Computed values

[r²SCAN] rock-salt SiC in Fm-3m: DOS near EF (about ±0.2 eV) = 0.117 states/eV per atom
[PBE+D3(BJ)] RuOCl2 in #71, ultrathin sheet, 1 layer: DOS near EF (about ±0.2 eV) = 0.251 states/eV per atom
[GGA-PBEsol] MnBi in P63/mmc, (10-10) surface, 3.7 Å film: DOS near EF (about ±0.2 eV) = 0.501 states/eV per atom, maximum local spin moment = 3.421 μB
[GGA-PBEsol] Nb (niobium metal), (110)-oriented slab, about 9 Å thick: DOS near EF (about ±0.2 eV) = 1.347 states/eV per atom
[GGA-PBEsol] ZrNiSi2 in #31, (100) facet, 3.8 Å film (remark: doubtful): DOS near EF (about ±0.2 eV) = 0.426 states/eV per atom
[GGA-PBEsol] Mo (molybdenum): DOS near EF (about ±0.2 eV) = 0.612 states/eV per atom, Fermi-surface average of vF = 8.083 10⁵ m/s
[GGA-PBE] NbSiAs in #129, (100) facet, 3.5 Å film: DOS near EF (about ±0.2 eV) = 0.844 states/eV per atom
[GGA-PBE] rock-salt lanthanum monoantimonide in #225 (remark: doubtful): DOS near EF (about ±0.2 eV) = 0.135 states/eV per atom